Computed values

We ran PET-MAD-S 1.6 (machine-learned potential) on Rb2MgZnH6 [Fm-3m] and found that its formation enthalpy is -0.19 eV per atom.
We ran HSE06@PBE on a nanosheet of Sb2Se3 and found that its theoretical maximum bandgap in the neighbourhood of the Fermi energy is 1.034 eV and its theoretical E_gap (HOMO-LUMO) is 1.034 eV.
When GaIn2N6Sc3 [C2/m, No. 12] is calculated with DFT (PBE), the bulk modulus K is 180 GPa.
We ran MACE-MPA-0 (machine-learned potential) on a 3C-CSi(110) slab [F-43m, No. 216] (d_slab = 6.1 Å, hydrogen termination) and found that its surface energy referenced to the bulk and molecular H2 is -0.402 J m-2.